Simulation summary

We ran vdW-DF-cx on Bi2RhCo (space group Pmm2) and found that its enthalpy of formation is 0.19 eV atom⁻¹. When a (120) slab of Ni9CuO10 (space group P-1) is calculated with r2SCAN+U, the ionization potential (IP) is 4.23 eV. We ran r²SCAN on a (01-15) slab of TcCoO3 (space group R-3) and found that its E_surf is 1.33 J/m^2. We ran r2SCAN+rVV10 on TiAlS3 (space group P-3m1) (remark: the magnetic order is undecided) and found that its total magnetic moment per atom is 0.00 Bohr magnetons per atom. When tellurium tetrafluoride (space group P2_12_12_1) is calculated with r2SCAN+rVV10, the G is 13 GPa and the elastic modulus is 32 GPa. When ZrLa2O5 (space group C2/c) is calculated with r²SCAN, the enthalpy of formation is -3.72 eV atom⁻¹. When V3Ca4O7 (space group R-3m) is calculated with r2SCAN+U, the largest site-resolved magnetic moment is 2.22 Bohr magnetons, the volume magnetization μ0M is 0.00 T and the energy by which FM order is favored over the best competing order is -112 meV per magnetic atom. We ran r2SCAN+rVV10 on PbCsAsSe3 (space group P2_13) and found that its enthalpy of formation is -0.68 eV atom⁻¹. When pyrite copper disulfide is calculated with HSE, the calculated energy gap is 0.00 eV. As measured, it has a band gap of 0 eV (pyrite, a metal, no gap). When KCoO2 (space group P1) is calculated with r²SCAN, the B0 is 33 GPa. We ran r²SCAN on SnAl2Si2 (space group Pmm2) and found that its atomic volume is 20.7 A^3/atom. We ran r2SCAN+rVV10 on SnCrAuTe5 (space group Pm) and found that its crystal density is 7.27 g/cm3, its energy above the lowest-energy combination of other phases is 17 meV per atom, its cohesive energy is 3.19 eV atom⁻¹ and its electronic DOS g(EF) is 0.12 per eV per atom. When WIn3O6 (space group P-1) is calculated with r²SCAN, the atomic volume is 14.4 A^3/atom. We ran r²SCAN on In4NiC2 (space group P-3) and found that its enthalpy of formation is -0.04 eV atom⁻¹. We ran r²SCAN on Nb2SiO7 (space group P-1) and found that its total magnetic moment per atom is 0.00 Bohr magnetons per atom. We ran r²SCAN on Pt2Ni2Fe (space group Cmmm) and found that its crystal density is 14.48 g/cm3, its energy above the lowest-energy combination of other phases is 65 meV per atom, its cohesive energy is 5.25 eV atom⁻¹ and its electronic DOS g(EF) is 0.80 per eV per atom. We ran G0W0@r2SCAN on NbSnO3F (space group Pna2_1) and found that its calculated Eg,dir − Eg (G0W0, no excitonic effects) is 0.09 eV. We ran r²SCAN on alumina (space group P4/m) and found that its calculated energy gap is 5.40 eV. Experiment gives Al2O3 (phase not stated) a band gap of 8.7 eV. We ran r2SCAN+rVV10 on Bi4Cd2Mg3Ca (space group C2/m) and found that its crystal density is 6.74 g/cm3 and its cohesive energy is 2.41 eV atom⁻¹. When the (213) surface of Cu3GaTe4 (space group I-42m) is calculated with r2SCAN+rVV10, the E_surf is 0.58 J/m^2. When InTiCo2 (space group Fm-3m) is calculated with GGA-PBEsol, the largest site-resolved magnetic moment is 0.64 Bohr magnetons, the volume magnetization μ0M is 0.22 T, the magnitude of the spin polarization at the Fermi level is 84 % and the energy by which FM order is favored over the best competing order is 7 meV per magnetic atom. We ran r2SCAN+U+rVV10 on the (100) surface of CdMnGeO4 (space group Pnma) and found that its ionization potential (IP) is 5.09 eV. When CaBa3GeN4 (space group P1) is calculated with r²SCAN, the calculated minimum vertical gap between the valence and conduction bands is 1.42 eV. We ran r²SCAN on NbPtLaO6 (space group P312) and found that its enthalpy of formation is -2.41 eV atom⁻¹.